Computed values

| formula | case | functional | remark | shorter reacting Ru-C distance at the transition state [angstrom] | larger reactive Ru-C separation at the transition state [angstrom] |
|---|---|---|---|---|---|
| clean Ru(0001) surface | reaction RuCpEt(CO)2 → Ru(C5H5)Et(CO)* + CO* (RuCpEt(CO)2 = dicarbonyl(cyclopentadienyl)(ethyl)ruthenium) at a full inhibitor layer of butanethiol (bound by BuSH → C4H9S* + ½ H2; 5.7 per nm²), less one molecule per cell,, 1.57 nm² cell | r2SCAN+rVV10 | the inhibitors move aside, over an unknown barrier | 1.88 | 2.64 |